compound & symmetry & functional & energy of mixing from Pt and Ag in the Fm-3m structure [meV/atom] \\
\hline
L12 AgPt3 & Pm-3m, no. 221 & EAM (force field) & 137.7 \\